First-principles data

CoNiSi2 (Pmn21); r2SCAN; N(E) within ~0.2 eV of E<sub>F</sub> 0.306 states/eV per atom
Si, 2D form; RPBE; work function Φ 4.4 eV